Computed values

* monoclinic Cs3Tl(TeO3)2 [Cm, #8]: r2SCAN with spin-orbit coupling spin splitting at the valence edge in r2SCAN 3 meV, Rashba coefficient of the valence edge in r2SCAN 0.13 eV Å, share of the valence edge's spins on one axis in r2SCAN 60 %, overall share of the valence edge's spins on one axis in r2SCAN 60 %, spin splitting at the conduction edge in r2SCAN 31 meV
* orthorhombic PbO: r2SCAN with spin-orbit coupling spin splitting at the valence edge in r2SCAN 0.000 meV, Rashba coefficient of the valence edge in r2SCAN 0.00 eV Å, spin splitting at the conduction edge in r2SCAN 0.000 meV, Rashba coefficient of the conduction edge in r2SCAN 0.00 eV Å, valley splitting of the valence edge in r2SCAN 0.000 meV
* tetragonal BaPoO3 [P4/mbm, #127]: r2SCAN with spin-orbit coupling spin splitting at the valence edge in r2SCAN 0.000 meV, Rashba coefficient of the valence edge in r2SCAN 0.00 eV Å, spin splitting at the conduction edge in r2SCAN 0.000 meV, Rashba coefficient of the conduction edge in r2SCAN 0.00 eV Å, valley splitting of the valence edge in r2SCAN 0.000 meV